1. hexagonal boron nitride, Al substitutional on B neighboring a vacant N site, at the measured lattice, charge +1, atom: Al with 3 N at 1.77 to 2.14 Å, part of the defect: r2SCAN ΔSCF (remark: such values missed their lab check, which had only other elements) ΔE_B(Al 2p) relative to Al_B (q = 0) 1.84 eV, initial-state contribution to the Al 2p core-level shift relative to substitutional Al on the B site in charge state 0 2.14 eV, core-hole screening contribution to the Al 2p binding-energy shift with respect to substitutional Al_B with charge 0 -0.30 eV
2. hexagonal La2O3 [P-3m1], Ni on La's site, charge +1, spin 2, about Cs symmetry, nucleus: La with 7 O at 2.32 to 2.68 Å, 5.97 Å from the atom with the most spin: r2SCAN on HSE06 geometries (remark: a lower, rearranged state exists) Voronoi atomic spin population ρ 0.011 electrons
3. a-Ga-Zn-O (cation ratio Ga:Zn = 5:1), O atom (bonded to 3 Ga; 3.10 Å from the defect) at an O vacancy (charge +2; the missing O was bonded to 4 Ga; nearest metals Ga at 2.0 Å, Ga at 2.1 Å, Ga at 2.3 Å, Ga at 2.4 Å and Ga at 3.6 Å): LAK on r2SCAN geometries (remark: such values missed their lab check; a learned potential made the glass) ¹⁷O quadrupole coupling C_Q (eQV_zz/h) 4.74 MHz
4. amorphous indium gallium zinc oxide with an atomic ratio of In:Ga:Zn = 2:1:1, O atom (bonded to 2 In, 1 Ga and 1 Zn at 1.91 to 2.41 Å), defect-free, quenched sample 8: HSE06 on r2SCAN geometries (remark: such values missed their lab check; a learned potential made the glass) ¹⁷O quadrupole coupling C_Q (eQV_zz/h) -1.94 MHz